Simulation summary

With r²SCAN, we obtain for Pt9NbZr2 (P4/mmm, no. 123) a Nb–Pt nearest-neighbor distance of 2.80 Å, a NN Pt–Pt separation of 2.80 Å and a Zr–Pt nearest-neighbor distance of 2.83 Å.